Within DFT-r2SCAN, tetragonal MoPt12Cu3 (P4/mmm) is found to have a sizes of spin moments (with spin-orbit coupling, Mo) of 0.30 μB and a net spin moment (with spin-orbit coupling) of 0.37 μB per formula unit.
Within DFT-r2SCAN, BaCu4As2 (R-3m) is found to have a states at the Fermi level of 0.22 per eV per atom.
Within r2SCAN+U, trigonal NiPdPuO6 (P-31c) is found to have a site moments (Ni) of 1.68 μB, a site moments (Pd) of 0.05 μB, a site moments (Pu) of 2.15 μB and a site moments (O) of -0.05 μB.
Within DFT-r2SCAN, hexagonal YFe3 (P63/mmc) is found to have a states at the Fermi level per eV per atom of its element (Y 4d) of 0.28 and a states at the Fermi level per eV per atom of its element (Fe 3d) of 0.45.
monoclinic disodium hexatitanate (C2/m) was studied in DFT-r2SCAN, where its nearest neighbours (Ti–O) equals 1.76 Å and its nearest neighbours (Na–O) equals 2.46 Å.
triclinic SrCaCoO4 (P-1) was studied in r2SCAN+U, where its hole mass (at 5° from the normal to the ac plane) equals 7.2 m_e, its hole mass (at 5° from the normal to the bc plane) equals 21 m_e and its hole mass (at 6° from c) equals 30 m_e.
cubic MgZn4Ga (F-43m) was studied in DFT-r2SCAN, where its unscreened plasma energy of free electrons equals 8.09 eV, its lowest plasmon equals 12.41 eV, its plasmonic quality −ε1/ε2 at 633 nm equals 2.0, its sunlight absorbed by an opaque piece equals 13 %, its daylight through a 10 nm film equals 12 % and its mean interband ε2 from 800 to 2500 nm equals 102.
Within DFT-r2SCAN, monoclinic KBa2AcO4 (P2/m) is found to have a nearest neighbours (Ac–O) of 2.53 Å, a nearest neighbours (Ba–O) of 2.67 Å and a nearest neighbours (K–O) of 2.72 Å.